Simulation summary

crystal & space group & functional & remark & BeZn2SSe2–BeZn2STe2 mixing energy (Imm2 endmembers as reference) [meV/atom] \\
\hline
ordered BeZn2STe0.5Se1.5 & C2, no. 5 & hybrid DFT (HSE06) & doubtful: it includes the strain energy of another functional's geometry & 9.161 \\
BeZn2STeSe & C2, no. 5 & vdW-DF3-opt1 & doubtful: it includes the strain energy of another functional's geometry & 8.388 \\